Calculated properties

Q: What does DFT-r2SCAN give for cubic SnPdS [#198]?
A: The rms vibrational amplitude of palladium along a single axis at T = 298 K is 0.072 Å, the rms vibrational amplitude of tin along a single axis at T = 298 K is 0.080 Å and the rms vibrational amplitude of sulfur along a single axis at T = 298 K is 0.079 Å.